r²SCAN+rVV10 predicts that the band of the wag of NH2 bonded to Hf and Si (mixed with the rock of NH2 bonded to Si; Si-N stretch of NH2 bonded to Si; the lower in wavenumber of 2 such; one mode per cell) at the reacting site after the step N-H* + HfCl4 → N-HfCl3* + HCl on NH2-terminated α-cristobalite SiO2(101) (4.9 NH2/nm²) (1.6 nm² per periodic cell) (remark: one of several forms of this termination; the product may have lower forms) has a share of the assigned vibration in the band of 35 %.